Q: What does HSE06 give for the C(N) defect in trigonal Ba3Si6N2O12 (P-3, #147) (site fraction 1/4)?
A: The a is 7.569 Å, the c is 6.507 Å, the avg. dopant–NN distance (3 neighbors) is 1.809 Å and the relative change in volume per atom is 0.935 %.

Q: What does SCAN+rVV10 give for trigonal Rb5KAsBi (P3m1, #156)?
A: The enthalpy of formation is -0.39 eV per atom.

Task: estimate the optB88-vdW result for a (110)-oriented surface of β-PbO2 (P4_2/mnm, #136) (10.6 Å thick).
Answer: specific surface energy 0.84 J/m2

Task: estimate the SevenNet-0 (machine-learned potential) result for rhombohedral CdGaAsS (R3m, #160).
Answer: V/N 24.9 Å^3/atom

Task: estimate the HSE06 result for monoclinic calcium silver fluoride (Ca3Ag2F8) (P2/m, #10).
Answer: a 6.839 Å, unit-cell parameter b 3.659 Å, c 9.690 Å, volumetric mass density 3.342 g/cm³, average nearest-neighbour interatomic distance 2.271 Å and lattice angle β of the conventional cell 89.55 °

Q: What does PBEsol give for orthorhombic zirconium ruthenium palladium silicide (Zr2Ru3PdSi3) (Amm2, #38)?
A: The Debye temperature from elastic constants is 413.4 K.

Q: What does PBEsol give for rhombohedral LaYSeS (R3m, #160)?
A: The Debye temperature from elastic constants is 302.5 K.

Task: estimate the PBEsol+SOC result for the Au(Mg) defect in tetragonal magnesium zinc tungsten nitride (MgZn2WN4) (I-42m, #121) (site fraction 1/5).
Answer: M_tot per cell 0.972 μB, largest on-site spin moment 0.301 μB and maximum absolute site-resolved orbital moment m_orb 0.229 μB

Task: estimate the r2SCAN result for the S(Sb) defect (next to 2 B) in tetragonal In2BSb3 (I-4m2, #119) (site fraction 1/15) (remark: doubtful: a missing or small moment may come from starting with too little spin, or none).
Answer: density of states within about 0.4 eV of the Fermi energy 0.145 states/eV per atom

Q: What does SevenNet-0 (machine-learned potential) give for orthorhombic Mg3HfZr2Ni3 intermetallic (Amm2, #38) (remark: doubtful: it relaxed to a cell whose proportions differ from the given one's by over 8%)?
A: The transverse sound velocity v_t of the polycrystalline aggregate is 1.536 km s⁻¹ and the Debye temperature from elastic constants is 200.4 K.

Task: estimate the r2SCAN result for tetragonal yttrium neptunium antimonide (YNpSb2) (P4/mmm, #123).
Answer: calculated bandgap energy 0.00 eV

Task: estimate the PBEsol+DMFT result for the v(O) (q = 0) defect in tetragonal YRuPO (P4/nmm, #129) (cell size N_atoms = 32).
Answer: largest long-lived d-shell local moment in the paramagnetic state 0.071 μB and maximum short-time (τ = 0) d-shell moment 1.443 μB

Q: What does HISS give for cubic sodium calcium chromium hydride (NaCaCrH6) (F-43m, #216)?
A: The calculated largest energy gap near the Fermi level is 4.889 eV, the calculated ε(lowest unoccupied) − ε(highest occupied) is 4.889 eV and the largest on-site spin moment is 2.288 μB.

Task: estimate the HSE06 result for the Nb(La) defect in rhombohedral LaGaO3 (site fraction 1/6).
Answer: calculated largest energy gap near the Fermi level 2.616 eV, calculated ε(lowest unoccupied) − ε(highest occupied) 1.895 eV, M_tot per cell 2 μB and largest on-site spin moment 1.227 μB
Experiment gives undoped LaGaO3 (orthorhombic perovskite, Pnma) a band gap of 4.4 eV.

Q: What does PET-OMat-S (machine-learned potential) give for tetragonal CsRbBa2AsSb (P4mm, #99)?
A: The excess enthalpy over a mechanical mixture of P4mm Cs2Ba2AsSb and P4mm Rb2Ba2AsSb is -0.925 meV atom⁻¹.

Q: What does r2SCAN+D3(BJ)-ATM give for the Zn(i) (q = 0) defect in tetragonal strontium zinc aluminum silicide (Sr2Zn3Al4Si) (P-4m2, #115) (30-atom supercell, elemental reference states)?
A: The defect formation enthalpy ΔH_f is 2.30 eV.

Q: What does HSE06 give for a neutral O vacancy in Zr6NO (R-3) (32-atom cell)?
A: The density of states within about 0.4 eV of the Fermi energy is 0.473 states/eV per atom.

Task: estimate the HSE06@PBE result for the (0001) surface of alpha-Ga2O3 (R-3c) (6.7 Å film).
Answer: ionization potential 8.19 eV

Q: What does r2SCAN+D3(BJ) give for monoclinic C3N2H4I (C2/m, #12)?
A: The average electron effective mass is 1.85 m0.

Q: What does PET-MAD-S 1.6 (machine-learned potential) give for hexagonal ScIrSn intermetallic (P-62m, #189)?
A: The softest optical mode frequency at q = 0 (negative if unstable) is 91.88 cm⁻¹.

Q: What does PBEsol give for a film, in (100) orientation, of cesium bismuth fluoride (CsBi2F7) (approximately 7 Å thick, indexed in the ordered unit cell, with H on the outermost F sites)?
A: The calculated smallest direct gap is 3.593 eV.

Q: What does PBEsol give for orthorhombic titanium cobalt nickel silicide (TiCo2NiSi2) (Pmn2_1, #31)?
A: The density of states within about 0.4 eV of the Fermi energy is 0.771 states/eV per atom.

Task: estimate the r2SCAN result for the Hf(Al) defect in B2 CoAl (Pm-3m, #221) (dopant: Hf, 6.25%).
Answer: density of states within about 0.4 eV of the Fermi energy 0.512 states/eV per atom

Task: estimate the r2SCAN result for a (10-10)-oriented surface of trigonal Mg3Y2Au4 intermetallic (P-3m1, #164) (8.2 Å thick) (remark: doubtful).
Answer: density of states within about 0.2 eV of the Fermi energy 0.560 states/eV per atom